{"formula": "Cu3Li4NaF12", "sg": "Im-3", "xc": "DFT (r2SCAN)", "magnetic polarization J [T]": 0.12, "spin polarization at the Fermi level [%]": 100}
{"formula": "FeSr3SbO7", "sg": "I4mm", "xc": "r²SCAN+U", "E(VB) − E(VB−1) in the spin channel of the valence-band maximum [eV]": 0.66}